h-TiAl₂ (-2% biaxial strain in the (100) plane) was studied in r²SCAN, where its lowest zone-center optical phonon frequency (negative if imaginary) equals 223.9 cm^-1.